First-principles data

| Compound | Symmetry | System | Theory | Remark | Result |
|---|---|---|---|---|---|
| Si3C2Ge | Pmm2 | neutral Si vacancy (site 2 of 4), 24-atom cell, from the pure elements | WC | doubtful: it includes the strain energy of another functional's geometry | formation enthalpy 0.7 eV |
| orthorhombic MoReS2Te2 (110) surface | Imm2, #44 | film thickness 15.1 Å | GGA-PBEsol | - | electronic density of states near the Fermi level (within about 0.2 eV) 0.307 states/eV per atom |
| δ-WN (11-20) surface | - | film thickness 8.5 Å | PW91 | - | electronic density of states near the Fermi level (within about 0.2 eV) 0.492 states/eV per atom |
| cubic MgLiSn (110) surface | F-43m, #216 | film thickness 4.5 Å | DFT-LDA | - | electronic density of states near the Fermi level (within about 0.2 eV) 0.777 states/eV per atom |